Calculated properties

compound, symmetry, system, functional, remark, result
OH-terminated amorphous HfO2 (6.7 OH nm⁻²), -, "reaction [C4H4N]* + Hf(NMe2)4 → NMe2* + [C4H4N]Hf(NMe2)3 (Hf(NMe2)4 = tetrakis(dimethylamido)hafnium) at a full inhibitor layer of pyrrole (bound by pyrrole + OH* → C4H4N* + H2O; 3.3 per nm²), lateral cell area: 1.19 nm²", optB88-vdW//r²SCAN+rVV10, "not checked against measurements; from a constrained structure, not a true saddle; one patch of a glass that a learned potential made; the constraint may raise the top", energy of the transition state with respect to the separated reactants 0.18 eV; activation barrier relative to the adsorbed state 1.43 eV
gaseous CH4, -, name: methane, binary-encounter-Bethe (BEB) theory on Hartree-Fock orbitals with an ωB97M-V threshold, -, total electron ionization (EI) cross-section maximum 3.57 Å²
otherwise H-covered Si(110), -, "band of the Si-H stretch of SiH bonded to three Si (3 modes per cell) at the reacting site before the step SiHCl3(g) → SiCl3* + H* (at two bonded surface atoms (bare Si and bare Si)), 1.3 nm² cell", PBEsol, -, harmonic vibrational frequency (intensity-weighted average) 2075 cm⁻¹
polar orthorhombic (Pca21) HfO2 with Ba on 3.12% of the cation sites and compensating vacancies on 1.56% of the O sites, -, "(001) film at +3% biaxial strain, one quasi-random Hf31BaO63 cell", PBEsol, not checked against measurements, a-axis lattice constant 5.406 Å; b 5.171 Å; cell length c 4.994 Å
iridium, Fm-3m, diffusion of interstitial Cl, RPBE + harmonic transition-state theory on rescaled r²SCAN geometries and vibrations, "not checked against measurements; the small cell strains the interstitial, raising its energy; the small cell strains the saddle, raising its energy; most of the impurity would be trapped at vacancies, so a measured diffusivity would be lower", "log10 diffusivity (m²/s, T = 100 °C) -31.8; log10 diffusivity (m²/s, T = 400 °C) -20.5; log10 diffusivity (m²/s, T = 800 °C) -15.2; Arrhenius activation energy E_a of diffusion at 400 °C 1.89 eV; log10 of the diffusion pre-exponential factor D_0 (m²/s) at 400 °C -6.3"
the aqueous reaction HCl + Si(NH2)3(NHSiH3) → SiH3(NH2) + SiCl(NH2)3, -, "undissociated molecules at 1 mol/L in pure water, no explicit solvent", LC-ωPBE-D3(BJ)/SMD//B3LYP-D4, checked against only a few measurements, ΔG at 25 °C -43.2 kJ/mol
non-crystalline In–Ga–Zn oxide with [In]:[Ga]:[Zn] = 1:4:1, -, "Ga atom (bonded to 4 O; 3.53 Å from the defect) at an O vacancy (charge +2; the missing O was bonded to 1 In and 2 Ga; nearest metals Ga at 2.4 Å, In at 2.5 Å, Ga at 2.9 Å, Ga at 2.9 Å and Ga at 3.3 Å)", HSE06 on r²SCAN geometries, such values missed their lab check; a learned potential made the glass, ⁷¹Ga C_Q 21.8 MHz
platinum, Fm-3m, "sheared along [001] on (110), cell otherwise free to relax", PBEsol, sensitive to the electronic smearing, τ_true(γ = 1.4%) 1.00 GPa; τ_true(γ = 3.5%) 2.49 GPa
amorphous Ga2O3, -, "O atom (neighbours Ga at 1.86 Å (which has 5 O), Ga at 1.89 Å (4 O), Ga at 1.91 Å (5 O); 2.31 Å from the defect) at an O vacancy (charge +2; the missing O was bonded to 4 Ga; nearest metals Ga at 1.9 Å, Ga at 2.1 Å, Ga at 2.4 Å, Ga at 2.6 Å and Ga at 3.1 Å), 1 eV broadening, energy scale calibrated to ZnO's measured peak", LAK with a full core hole on r²SCAN geometries, such values missed their lab check; a learned potential made the glass, O K-edge absorption onset at a cross section of 0.25 Mb 533.07 eV; O K-edge XAS centroid (528–548 eV) 538.97 eV; oxygen K-shell absorption peak energy E_p (only peak) 534.8 eV
niobium nitride, P-6m2, "vacancy-mediated migration of Si, substitutional on the N site, paired with V_N", HSE06 on r²SCAN geometries, not checked against measurements; a hybrid on so coarse a k-mesh is unreliable in a metal; activation energies built on it missed their lab check, migration barrier within the (001) plane 4.10 eV
"near-interfacial V_O defect with one F atom added, a-HfO2 on a-InGa3Zn2O8", -, "0.1 Å deep in a-HfO2, measured from interface 2", HSE06, one site in one model; the defect moves or rebonds away from this site; a lower structure may be missing; not checked against measurements, "E_b(F) referenced to F interstitial 4.0 Å inside a-HfO2, bound > 0, E_F = E_V of a-InGa3Zn2O8 -2.05 eV; fluorine binding energy with respect to interstitial F 4.0 Å into amorphous HfO2 (positive = bound), Fermi level in the middle of the amorphous InGa3Zn2O8 band gap 0.17 eV; F dissociation energy to interstitial F 4.0 Å into a-HfO2, E_F at the CBM of a-InGa3Zn2O8 0.17 eV"
thermal Rh ALD (Rh(C2H4)2(acac) + O3) on Rh(211), -, "doses: 10 Pa for 2 s then 100 Pa for 10 s, with 5 s purges, acac: acetylacetonate", a mean-field microkinetic model on RPBE//rev-vdW-DF2 (worse than guessing on published processes), "this model missed its lab check; every site acts as a step edge in the model; the model has no sink for the precursor's carbon, so any that stays limits growth; saturation is unsure, as dense layers rebuild the surface; no growth of Rh; that may be false, as this functional puts deposition too far uphill", net number of Rh atoms deposited per unit area per cycle at 300 °C 0.057 atoms/nm²
non-crystalline In–Ga–Zn oxide with [In]:[Ga]:[Zn] = 1:3:2, -, "Ga atom (bonded to 4 O; 3.31 Å from the defect) at an O vacancy holding one H (charge -1; as H on metal; the missing O was bonded to 2 In and 1 Ga; nearest metals In at 1.4 Å, In at 1.8 Å, Ga at 2.3 Å, Zn at 3.4 Å and Zn at 3.4 Å)", r2SCAN, "such values missed their lab check; a learned potential made the glass; metals trap two of the electrons, and in HSE06 such forms are almost never as stable as charge +1", ⁷¹Ga C_Q 17.7 MHz; EFG asymmetry parameter η 0.87
In(CH3N5)(OH)(H2O)4²⁺ (aq), -, "octahedral, singlet, ligand bound by 1 ring N, protonated at ring N; ligand, in any protonation state: 5-aminotetrazolate", ωB97M-V/SMD//B3LYP-D4 with no outer waters, -, highest occupied molecular orbital (HOMO) energy -9.763 eV; LUMO energy (may be a diffuse state) 0.042 eV; ΔG_solv (implicit solvent) -901.5 kJ/mol; dipole moment μ about the centre of mass 9.35 D
amorphous Si3N4 with 4.3 NH2 and 4.3 NH per 100 Å² of surface, -, "reaction [C7H5O2]* + HfCl4 → Cl* + [C7H5O2]HfCl3 at a full inhibitor layer of benzoic acid (bound by PhCOOH + NH2* → C7H5O2* + NH3; 4.3 per nm²), lateral cell area: 1.16 nm²", rev-vdW-DF2//r²SCAN+rVV10, not checked against measurements; a higher saddle may lie on the way; its edge-sharing tetrahedra may be unusually reactive; one patch of a glass that a learned potential made; the slab has a lower form, energy of the transition state with respect to the separated reactants 2.55 eV; activation barrier relative to the adsorbed state 2.88 eV
the reaction BHOH* → BOH* + H* on Mo(321), -, -, harmonic transition-state theory on optB88-vdW//rev-vdW-DF2, the same calculation in rev-vdW-DF2 missed its lab check on barriers, "log10 of the forward rate constant in s⁻¹ at 200 °C 11.6; log10 of the forward rate constant in s⁻¹ at 300 °C 11.9; log10 of the forward rate constant in s⁻¹ at 400 °C 12.1; log10(k_rev/s⁻¹) at 300 °C, per site at unit coverages 8.7"
a 4-atom Ag cluster on bare GaAs(110), -, "lowest form found, unreacted with the surface", r²SCAN+rVV10, this method missed its lab check; the program warned about an electronic state; the flat form isn't level, E_(N−1) + E_1 − E_N (adsorbed clusters and isolated adatom) 0.81 eV
non-crystalline In–Ga–Zn oxide with [In]:[Ga]:[Zn] = 5:1:3, -, "O atom (bonded to 3 In and 1 Zn; 2.77 Å from the defect) (the 3rd highest in shift of 3 such) at interstitial H (charge -1; as H on metal; nearest metals In at 2.0 Å, In at 2.0 Å, Zn at 2.4 Å, Zn at 2.8 Å and In at 3.6 Å)", r2SCAN, "not checked against measurements; a learned potential made the glass; usually not the lowest form at this charge; without the cell's charged background, about 0.2 eV higher per unit of positive charge; with the core hole its sign may differ", "O 1s binding energy shift in the initial-state approximation, relative to the O mean in the pristine film -0.21 eV; initial-state ΔBE(O 1s) vs. the same atom without the defect -0.01 eV"
gaseous ZnEt(NCO), -, name: ethyl(isocyanato)zinc, ωB97M-V//ωB97X-D3(BJ), not checked against measurements, VIE 10.48 eV; adiabatic ionisation potential (AIP) 9.64 eV; EA_adiab 0.26 eV; E(neutral) − E(anion) at the anion's equilibrium geometry 1.32 eV
a-InZnO (In:Zn = 1:5), -, "Zn atom (neighbours O at 1.96, 2.02, 2.07 and 2.29 Å; H at 1.72 Å; nearest metal Zn at 2.75 Å; 1.72 Å from the defect) at an O vacancy holding two H (charge +1; as two H on metals; the missing O was bonded to 4 Zn; nearest metals Zn at 1.8 Å, Zn at 1.9 Å, Zn at 2.3 Å, Zn at 2.4 Å and Zn at 3.1 Å)", r2SCAN, a learned potential made the glass; the structure isn't a minimum in HSE06; the isotropic part lacks core polarization; this form is never the stable one in HSE06, isotropic value of the ⁶⁷Zn hyperfine A tensor -37.8 MHz; smallest-magnitude principal value of the ⁶⁷Zn hyperfine tensor -26.7 MHz; ⁶⁷Zn hyperfine tensor eigenvalue of second-largest magnitude -33.4 MHz; principal value of A(⁶⁷Zn) with the largest magnitude -53.3 MHz
pyrite-type NiAs2, Pa-3, r2SCAN structure, r²SCAN+SOC, -, "specific Sharvin conductance, (001) plane 0.205 ×10¹⁵ S/m²; specific Sharvin conductance, (110) plane 0.203 ×10¹⁵ S/m²; specific Sharvin conductance, (111) plane 0.203 ×10¹⁵ S/m²"
the reaction SiHCl* → SiH* + Cl* on Mo/Si-terminated tetragonal MoSi2(110), -, -, rev-vdW-DF2, not checked against measurements, ΔE_r (each adsorbed species calculated separately) -0.32 eV
"F-covered diamond(100) at 19.8 F atoms/nm², starting from the clean (2×1) symmetric-dimer surface", -, lateral cell area of 1.01 nm², r²SCAN+rVV10, "a rebuilt layer, which a real surface needn't reach; r2SCAN+rVV10's magnetism here may be an artefact; this coverage is unstable against its neighbours, or a lower structure was missed; this method missed its lab check on level shifts", "shift of the vacuum level from the unmodified surface, relative to the potential deep in the slab 1.46 eV"
aqueous cleavage of the Si-B bond of SiH2(OH)-BH3⁻ (a cluster model of boron-doped silicon) by F⁻, -, "3 extra explicit H2O, [etchant] = 1 M, direct route, no adduct", PBE0-D3(BJ)/SMD//B3LYP-D4, this method missed its lab check; continuum solvation is poor at so high a charge, "ΔG(separated reactants → reactant complex) at 25 °C 22.8 kJ/mol; G_rel of the first TS (H transfer) at 25 °C, referenced to the free reactants 146.7 kJ/mol; relative Gibbs energy of the intermediate (bond unbroken, 25 °C, separated reactants = 0) 79.9 kJ/mol; Gibbs energy of the second transition state relative to the separated reactants (Si-F forms and Si-B breaks, 25 °C) 97.5 kJ/mol; ΔG(separated reactants → product complex) at 25 °C -45.5 kJ/mol"